{"formula": "amorphous InGaZnO_x (In/Ga/Zn molar ratio 2/1/2)", "case": "In atom (neighbours O at 2.00, 2.06, 2.08 and 2.12 Å; nearest metal Ga at 3.15 Å; 2.1 Å from the defect) at an O vacancy (charge +2; the missing O was bonded to 3 In and 1 Zn; nearest metals In at 2.1 Å, Zn at 2.1 Å, In at 2.3 Å, In at 2.7 Å and In at 3.3 Å)", "xc": "r²SCAN ΔSCF", "remark": "not checked against measurements; a learned potential made the glass; without the cell's charged background, about 0.2 eV higher per unit of positive charge", "indium 3d core-level binding energy minus its mean value in the film without defects [eV]": 0.56}
{"formula": "gaseous SiMe2(SH)", "case": "name: dimethyl(sulfanyl)silicon", "xc": "CCSD(T)//ωB97X-D3(BJ)", "remark": "not checked against measurements", "IE_v [eV]": 7.37, "adiabatic ionization potential [eV]": 6.31, "EA_v [eV]": 0.68, "adiabatic electron affinity Eea [eV]": 1.46, "vertical photodetachment energy of the anion [eV]": 2.16}
{"formula": "gallium nitride GaN", "case": "Zr incorporated on the Ga sublattice", "xc": "DD-RSH-CAM + a hydrogenic model with r²SCAN's band mass", "remark": "less sure for a partly filled d or f shell; this method missed its lab check", "ε(+1/0) − Ev [eV]": 3.61, "donor ionization energy (+1/0) [eV]": 0.03}
{"formula": "amorphous Ga-Zn oxide (Ga:Zn = 1:5)", "case": "O atom (bonded to 2 Ga and 1 Zn; 3.29 Å from the defect) at interstitial H (charge -1; as H on metal; nearest metals Zn at 1.7 Å, Zn at 2.0 Å, Zn at 2.2 Å, Zn at 3.0 Å and Ga at 3.2 Å)", "xc": "HSE06 on r²SCAN geometries", "remark": "such values missed their lab check; a learned potential made the glass; usually not the lowest form at this charge", "C_Q (e²qQ/h) of ¹⁷O [MHz]": 5.34}
{"formula": "vapor-phase conversion of TiCl₄ and Al(C₂H₅)₃ into Ti(C₂H₅)Cl₃ and Al(C₂H₅)₂Cl by exchange of ligands", "xc": "PBE0-D3(BJ)//ωB97X-D3(BJ)", "remark": "not checked against measurements", "H(TS) − ΣH(isolated starting reactants) at 298 K for step 2 of 2 on the singlet path [kJ mol⁻¹]": -30.3}
{"formula": "amorphous Si3N4 with 4.3 NH2 and 4.3 NH per nm², carrying the product of N-H* + Mo(NMe2)4 → N-Mo(NMe2)3* + HNMe2", "case": "reaction Mo(NMe2)3* + H2 → MoH(NMe2)2* + HNMe2, 1.16 nm² supercell", "xc": "rev-vdW-DF2//r²SCAN+rVV10", "remark": "not checked against measurements; a structure isn't fully relaxed; its edge-sharing tetrahedra may be unusually reactive; one patch of a glass that a learned potential made; the reference surface relaxed to a lower form; the slab has a lower form", "reaction energy from the separated reactants to the adsorbed products [eV]": 0.47, "reaction energy from the separated reactants to the separated products [eV]": 0.96, "by-product desorption energy [eV]": 0.50}
{"formula": "amorphous SiO2 of low density", "case": "reaction Si-O + HF → Si-F + H-O of one molecule with one Si-O bond, at one 1.61 Å bond picked for a low transition state, with the attacked Si bonded to 4 O, and the leaving O to 2 Si at an angle of 125° to the bond", "xc": "r²SCAN+rVV10", "remark": "the glass is a bond-switching model", "ΔZPE of the pre-reaction complex (vs. free molecule + bare glass) [eV]": 0.07, "ZPE-corrected minus uncorrected reaction energy (both measured from the free gas and the empty glass) [eV]": 0.10}
{"formula": "bismuth tantalum sulfide Bi₂Ta₃S₆", "sg": "P6₃/mcm", "case": "r2SCAN lattice parameters and atomic positions", "xc": "HSE06 + Boltzmann transport with a constant mean free path", "remark": "the same calculation in r2SCAN missed its lab check", "nH(295 K) from the magnitude of the mean Hall coefficient [×10²² cm⁻³]": 0.410, "Hall mobility per nm of mean free path at 295 K [cm² V⁻¹ s⁻¹]": 4.31}